Calculated properties

HSE06 hybrid DFT gives Rh2Sr2GeSi (P4mm, #99) a theoretical bandgap of 0.00 eV. HSE06 hybrid DFT predicts that SnGe3S8 (P-4, #81) has a theoretical bandgap of 3.40 eV. HSE06 hybrid DFT predicts that GaRhRuZr (F-43m, #216) (sheared by +1.12% between the [110] and [001] axes) has a theoretical bandgap of 0.00 eV. vdW-DF2 gives TiLa2CaO6 (C2/m, #12) a theoretical bandgap of 3.10 eV. HSE06 hybrid DFT predicts that Au2RbCsTe2Se4 (C2, #5) has a theoretical bandgap of 1.76 eV. r2SCAN meta-GGA gives Zn2AgI5 (P1, #1) (3 GPa) a theoretical bandgap of 2.63 eV. WC gives AuNbTi2 (P4/mmm, #123) a theoretical bandgap of 0.00 eV. HSE06 hybrid DFT predicts that MgSiO3 (R32) (at 2 GPa) has a theoretical bandgap of 7.30 eV. As measured, MgSiO3 (enstatite, Pbca) at ambient pressure has a band gap of 8.8 eV (300 K, normal-incidence specular reflectance). HSE06+D3(BJ) gives Ti3S2Se4 (P-3m1, #164) a theoretical bandgap of 0.00 eV. TM predicts that Ag7Si (Fm-3m, #225) has a theoretical bandgap of 0.00 eV. r²SCAN0 gives SnHfGe2O8 (Cmmm, #65) a theoretical bandgap of 4.89 eV. HSE06 hybrid DFT gives AgNaSe (Cmme, #67) a theoretical bandgap of 2.85 eV.